Computed values

With HSE06, we obtain for ZrLi2Br6 (P-31m) a calculated least direct gap of 3.87 eV and a calculated band gap with spin-orbit coupling of 3.63 eV.

With r2SCAN, we obtain for TiMoGaC (P-3m1) a volume of 13 Å³/atom.

Calculations on BaO (F-43m) with r2SCAN yield a bulk modulus of 53 GPa. Measurements on BaO (Fm-3m) find a bulk modulus of 68.5 GPa.

With r2SCAN, we obtain for ordered Ga0.5Al0.5N (Pna21) a volume of 11 Å³/atom.

With RPBE, we obtain for the (010) surface of La2Al3Si (Pmm2) (remark: on the La side of (010), with the saddle 1.22 eV below the gas) a barrier to splitting gaseous CO in RPBE of 0.00 eV.

Calculations on the (001) surface of CsNd2CuSe4 (Cmcm) with r2SCAN yield a surface energy of 0.4 J/m2.

Calculations on Th2Ir5B4 (Fmmm) with r2SCAN yield a formation energy of -0.8 eV/atom.

Calculations on the Sn3Ce5(112) surface (I4/mcm) with r2SCAN+rVV10 yield a surface energy of 1.1 J/m2.